## bare tetragonal SrTiO3(001), SrO-ended, ordered monolayer of the phosphonic acid C8H19O3P (R-PO(OH)2 → RPO3H* + H*, R = octyl, H* on a surface anion), 3.3 molecules per nm², 1 per cell
optB88-vdW on rev-vdW-DF2 geometries results
remark: not checked against measurements
ΔE$_{rxn}$ per molecule (vs uncoated surface + gas, negative if favourable): -3.89 eV

## bare Ir(111), ordered monolayer of the carboxylic acid C12H25NO2 (R-COOH → RCOO* + ½ H2, R = 11-aminoundecyl), 4.49 molecules per nm², 2 per cell
optB88-vdW on rev-vdW-DF2 geometries results
remark: not checked against measurements; a thicker slab probably binds a little more strongly
ΔE$_{rxn}$ per molecule (vs uncoated surface + gas, negative if favourable): -2.17 eV

## bare RuAl(110), ordered monolayer of the sulfonic acid C10H5F17O3S (R-SO3H → RSO3* + ½ H2, R = 1H,1H,2H,2H-perfluorodecyl), 3.19 molecules per nm², 2 per cell
r2SCAN+rVV10 on rev-vdW-DF2 geometries results
remark: not checked against measurements; r2SCAN+rVV10's magnetism here may be an artefact
ΔE$_{rxn}$ per molecule (vs uncoated surface + gas, negative if favourable): -2.63 eV
work function of the bare surface: 4.82 eV

## α-quartz SiO2(10-10) with 7.6 vicinal silanols per nm², ordered monolayer of the aminosilane C16H37NSi (O-H* + R-SiMe2(NMe2) → O-SiMe2R* + HNMe2, R = dodecyl), 2.55 molecules per nm², 2 per cell
r2SCAN+rVV10 on rev-vdW-DF2 geometries results
remark: not checked against measurements
ΔE$_{rxn}$ per molecule (vs uncoated surface + gas, negative if favourable): -1.48 eV

## bare wurtzite ZnO(10-10), ordered monolayer of the carboxylic acid C12H24O3 (R-COOH → RCOO* + H*, R = 11-hydroxyundecyl, H* on a surface anion), 4.47 molecules per nm², 3 per cell
r2SCAN+rVV10 on rev-vdW-DF2 geometries results
remark: not checked against measurements
ΔE$_{rxn}$ per molecule (vs uncoated surface + gas, negative if favourable): -3.08 eV

## clean rutile SnO$_{2}$(110), ordered monolayer of the phosphonic acid C6H2F5O3P (R-PO(OH)2 → RPO3H* + H*, R = pentafluorophenyl, H* on a surface anion), 3.11 molecules per nm², 2 per cell
rev-vdW-DF2 results
remark: not checked against measurements; sensitive to the slab's thickness; protons moved, so the layer isn't quite the equation's product
ΔE$_{rxn}$ per molecule (vs uncoated surface + gas, negative if favourable): -3.49 eV
monolayer formation energy per unit area from the uncoated surface and the gas (negative if favourable): -10.9 eV/nm²

## adsorbate-free NiAl(110), ordered monolayer of the thiol C6H5F9S (R-SH → RS* + ½ H2, R = 1H,1H,2H,2H-perfluorohexyl), 2.89 molecules per nm², 1 per cell
rev-vdW-DF2 results
remark: not checked against measurements
ΔE$_{rxn}$ per molecule (vs uncoated surface + gas, negative if favourable): -1.55 eV
monolayer formation energy per unit area from the uncoated surface and the gas (negative if favourable): -4.5 eV/nm²
work function of the bare surface: 4.91 eV

## adsorbate-free AlN(10-10), ordered monolayer of the thiol C10H5F17S (R-SH → RS* + H*, R = 1H,1H,2H,2H-perfluorodecyl, H* on a surface anion), 2.59 molecules per nm², 2 per cell
r2SCAN+rVV10 on rev-vdW-DF2 geometries results
remark: not checked against measurements; a packing with broken molecules is lower, so the layer may not last
ΔE$_{rxn}$ per molecule (vs uncoated surface + gas, negative if favourable): -3.98 eV

## clean Pt(111), ordered monolayer of the alcohol C4H10O (R-OH → RO* + ½ H2, R = butyl), 3.75 molecules per nm², 1 per cell
r2SCAN+rVV10 on rev-vdW-DF2 geometries results
remark: not checked against measurements
ΔE$_{rxn}$ per molecule (vs uncoated surface + gas, negative if favourable): -0.03 eV
work function of the bare surface: 5.85 eV

## bare Rh(111), ordered monolayer of the sulfonic acid C6H6O3S (R-SO3H → RSO3* + ½ H2, R = phenyl), 4.02 molecules per nm², 2 per cell
BEEF-vdW on rev-vdW-DF2 geometries results
remark: not checked against measurements
ΔE$_{rxn}$ per molecule (vs uncoated surface + gas, negative if favourable): -1.06 eV
work function of the bare surface: 5.36 eV

## bare Al(111), ordered monolayer of the thiol C6HF5S (R-SH → RS* + ½ H2, R = pentafluorophenyl), 3.63 molecules per nm², 2 per cell
BEEF-vdW on rev-vdW-DF2 geometries results
remark: not checked against measurements; a thicker slab binds a little more weakly
ΔE$_{rxn}$ per molecule (vs uncoated surface + gas, negative if favourable): -1.28 eV

## adsorbate-free TiC(100), ordered monolayer of the thiol C18H38S (R-SH → RS* + ½ H2, R = octadecyl), 4.29 molecules per nm², 2 per cell
optB88-vdW on rev-vdW-DF2 geometries results
remark: not checked against measurements
ΔE$_{rxn}$ per molecule (vs uncoated surface + gas, negative if favourable): -2.75 eV

## clean Ni(111), ordered monolayer of the alcohol C10H5F17O (R-OH → RO* + ½ H2, R = 1H,1H,2H,2H-perfluorodecyl), 2.75 molecules per nm², 1 per cell
BEEF-vdW on rev-vdW-DF2 geometries results
remark: not checked against measurements
ΔE$_{rxn}$ per molecule (vs uncoated surface + gas, negative if favourable): -1.07 eV
work function of the bare surface: 5.28 eV

## bare ZrN(100), ordered monolayer of the amine C4H11N (R-NH2 → RNH2*, R = butyl), 4.77 molecules per nm², 1 per cell
BEEF-vdW on rev-vdW-DF2 geometries results
remark: not checked against measurements
ΔE$_{rxn}$ per molecule (vs uncoated surface + gas, negative if favourable): -0.93 eV
work function of the bare surface: 2.71 eV

## pristine anatase TiO$_{2}$(101), ordered monolayer of the phosphonic acid C6H6F9O3P (R-PO(OH)2 → RPO3H* + H*, R = 1H,1H,2H,2H-perfluorohexyl, H* on a surface anion), 2.07 molecules per nm², 2 per cell
r2SCAN+rVV10 on rev-vdW-DF2 geometries results
remark: not checked against measurements
ΔE$_{rxn}$ per molecule (vs uncoated surface + gas, negative if favourable): -2.91 eV

## H-capped Si(111) (every first-layer Si bearing a single H), ordered monolayer of the alkene C9H10 (Si-H* + R-CH=CH2 → Si-CH2CH2R*, R = benzyl), 3.91 molecules per nm², 2 per cell
optB88-vdW on rev-vdW-DF2 geometries results
remark: not checked against measurements
ΔE$_{rxn}$ per molecule (vs uncoated surface + gas, negative if favourable): -1.99 eV

## clean rutile GeO$_{2}$(110), ordered monolayer of the phosphonic acid C18H39O3P (R-PO(OH)2 → RPO3H* + H*, R = octadecyl, H* on a surface anion), 3.74 molecules per nm², 2 per cell
optB88-vdW on rev-vdW-DF2 geometries results
remark: not checked against measurements; sensitive to the slab's thickness; protons moved, so the layer isn't quite the equation's product
ΔE$_{rxn}$ per molecule (vs uncoated surface + gas, negative if favourable): -4.77 eV

## bare Co(0001), ordered monolayer of the thiol C11H22S (R-SH → RS* + ½ H2, R = undec-10-enyl), 4.76 molecules per nm², 1 per cell
r2SCAN+rVV10 on rev-vdW-DF2 geometries results
remark: not checked against measurements
ΔE$_{rxn}$ per molecule (vs uncoated surface + gas, negative if favourable): -2.54 eV
work function of the bare surface: 5.09 eV

## bare hexagonal La2O3(0001), ordered monolayer of the amine C12H27N (R-NH2 → RNH2*, R = dodecyl), 2.99 molecules per nm², 2 per cell
BEEF-vdW on rev-vdW-DF2 geometries results
remark: not checked against measurements
ΔE$_{rxn}$ per molecule (vs uncoated surface + gas, negative if favourable): -1.26 eV

## bare Ag(111), ordered monolayer of the thiol C11H25NS (R-SH → RS* + ½ H2, R = 11-aminoundecyl), 4.63 molecules per nm², 1 per cell
BEEF-vdW on rev-vdW-DF2 geometries results
remark: not checked against measurements; without the metal adatoms that real thiolates bind
ΔE$_{rxn}$ per molecule (vs uncoated surface + gas, negative if favourable): -1.09 eV